Within r2SCAN, orthorhombic AlBN2 (space group No. 26) (uniaxially strained by +3% along [100]) is found to have a total energy per atom referenced to zero strain of 9.552 meV/atom and a longitudinal stress in uniaxial tension (+) or compression (−) of 12.81 GPa.

Within PBEsol, aktashite (Cu6Hg3As4S12) (uniaxially strained by +3% along [0001]) is found to have a total energy per atom referenced to zero strain of 4.586 meV/atom and a longitudinal stress in uniaxial tension (+) or compression (−) of 2.485 GPa.

Within PET-OMAD-S (machine-learned potential), rhombohedral Si5Ge4Sn (space group No. 160) (biaxial ε_∥ = +0.8%, (0001) plane) is found to have a total energy per atom referenced to zero strain of 1.343 meV/atom and an average of the two in-plane principal stresses (tension taken as positive) of 1.188 GPa.

cubic MgZnAl4O8 (space group No. 216) (biaxial ε_∥ = +0.75%, (001) plane) was studied in PBE, where its total energy per atom referenced to zero strain equals 0.764 meV/atom and its average of the two in-plane principal stresses (tension taken as positive) equals 1.848 GPa.

Within SevenNet-0 (machine-learned potential), monoclinic Na2H3CO4F (space group No. 11) (+2% equibiaxial strain in (010), other strain components zero) is found to have a total energy per atom referenced to zero strain of 2.389 meV/atom and an average of the two in-plane principal stresses (tension taken as positive) of 1.731 GPa.

Within SevenNet-0 (machine-learned potential), rhombohedral Cu3TeS3Cl (space group No. 160) (biaxial ε_∥ = -0.5%, (11-20) plane) is found to have a total energy per atom referenced to zero strain of 0.174 meV/atom and an average of the two in-plane principal stresses (tension taken as positive) of -0.284 GPa.

Within MACE-MPA-0 (machine-learned potential), monoclinic Ta4Ru2N3 (space group No. 12) (biaxial ε_∥ = +0.75%, (001) plane) is found to have a total energy per atom referenced to zero strain of 1.427 meV/atom and an average of the two in-plane principal stresses (tension taken as positive) of 2.397 GPa.

Within rVV10, W2Mo2S5Se3 (space group P3m1) (+2.4% biaxial strain in the (0001) plane) is found to have a total energy per atom referenced to zero strain of 15.83 meV/atom and an average of the two in-plane principal stresses (tension taken as positive) of 5.168 GPa.

monoclinic Ga4Al4As7Sb (space group No. 6) (uniaxially strained by -1% along [001]) was studied in GFN1-xTB (tight binding), where its total energy per atom referenced to zero strain equals 0.576 meV/atom and its longitudinal stress in uniaxial tension (+) or compression (−) equals -0.751 GPa.

orthorhombic Fe2GaN3 (space group No. 44) (biaxial ε_∥ = +1.2%, (100) plane) was studied in SevenNet-0 (machine-learned potential), where its total energy per atom referenced to zero strain equals 1.190 meV/atom and its average of the two in-plane principal stresses (tension taken as positive) equals 1.500 GPa.

Within PET-OMAD-S (machine-learned potential), InGa5N6 (space group Cm) (+2% uniaxial strain along [001]) is found to have a total energy per atom referenced to zero strain of 4.305 meV/atom and a longitudinal stress in uniaxial tension (+) or compression (−) of 5.732 GPa.

Within PET-MAD-S 1.6 (machine-learned potential), trigonal InGaN2 (space group No. 156) (biaxial ε_∥ = +1%, (10-10) plane) is found to have a total energy per atom referenced to zero strain of 2.602 meV/atom and an average of the two in-plane principal stresses (tension taken as positive) of 2.992 GPa.

Within GFN1-xTB (tight binding), In2Al3As5 (space group R3m) (+2% biaxial strain in the (0001) plane) is found to have a total energy per atom referenced to zero strain of 5.272 meV/atom and an average of the two in-plane principal stresses (tension taken as positive) of 1.710 GPa.

zinc-blende InSb (biaxial ε_∥ = -2%, (111) plane) was studied in PBE, where its total energy per atom referenced to zero strain equals 7.472 meV/atom and its average of the two in-plane principal stresses (tension taken as positive) equals -1.702 GPa.

Within rigid-ion Morse (force field), trigonal MgZn3O4 (space group No. 156) (biaxial ε_∥ = -3.6%, (0001) plane) is found to have a total energy per atom referenced to zero strain of 19.02 meV/atom and an average of the two in-plane principal stresses (tension taken as positive) of -7.617 GPa.

orthorhombic SnSi3C4 (space group No. 38) (uniaxially strained by +4.5% along [001]) was studied in GFN1-xTB (tight binding), where its total energy per atom referenced to zero strain equals 15.65 meV/atom and its longitudinal stress in uniaxial tension (+) or compression (−) equals 9.793 GPa.